formula  method  remark  result
single Ru_Ir defect on a site 0.7 Å under the stepped (211) surface of Ir  rev-vdW-DF2  this method missed its lab check on pure metals  E_f(Ru_Ir) with respect to solid Ru and Ir 0.04 eV; energy change on moving the impurity to this site from an equivalent site 4.6 Å below the surface 0.21 eV
Hf in place of one Al atom 1.1 Å below the Al-terminated Al3Ta(110) surface  rev-vdW-DF2  this method missed its lab check on pure metals  E_f(Hf_Al) with respect to solid Hf and Al 0.66 eV; energy change on moving the impurity to this site from an equivalent site 4.0 Å below the surface 0.03 eV
Mo in place of one Pd atom 1.9 Å below the Pd(100) surface  rev-vdW-DF2  this method missed its lab check on pure metals  E_f(Mo_Pd) with respect to solid Mo and Pd -1.43 eV; energy change on moving the impurity to this site from an equivalent site 3.9 Å below the surface -0.11 eV
Mg in place of one Si atom 0.6 Å below the Co/Si-terminated CoSi(100) surface  BEEF-vdW on rescaled rev-vdW-DF2 geometries  the same calculation in rev-vdW-DF2 missed its lab check on pure metals; the clean slab may be magnetic  E_f(Mg_Si) with respect to solid Mg and Si 0.95 eV
Ga_Ni in NiAl(110) (Al/Ni-terminated, site depth 4.2 Å)  RPBE on rescaled rev-vdW-DF2 geometries  the same calculation in rev-vdW-DF2 missed its lab check on pure metals  E_f(Ga_Ni) vs. GaH3(g) − 3/2 H2(g) and FM solid Ni 0.70 eV
Zn in place of one Mo atom 0.7 Å below the stepped Mo(321) surface  r2SCAN+rVV10 on rescaled rev-vdW-DF2 geometries  the same calculation in rev-vdW-DF2 missed its lab check on pure metals  E_f(Zn_Mo) with respect to solid Zn and Mo -0.45 eV; energy change on moving the impurity to this site from an equivalent site 4.0 Å below the surface -0.99 eV
Zr_Ir in IrAl(110) (Al/Ir-terminated, site depth 2.3 Å)  rev-vdW-DF2  this method missed its lab check on pure metals  E_f(Zr_Ir) with respect to solid Zr and Ir 0.67 eV; energy change on moving the impurity to this site from an equivalent site 4.4 Å below the surface -1.46 eV
Si-terminated Mo3Si(110) slab with Sn substituted at one Si site 3.2 Å below the surface  BEEF-vdW on rescaled rev-vdW-DF2 geometries  the same calculation in rev-vdW-DF2 missed its lab check on pure metals  substitution energy referenced to solid α-Sn and solid Si 1.81 eV